Al₅Co₄Ir in Cmmm | mBEEF | electronic DOS in a window of about ±0.4 eV centered on the Fermi energy 0.414 states/eV per atom